First-principles data

According to SevenNet-l3i5 (machine-learned potential), Si11Sn in Cm (+3% (001) biaxial strain) has a strain energy E_s of 15.63 meV/atom and a mean in-plane stress σ_∥ (positive = tensile) of 3.801 GPa.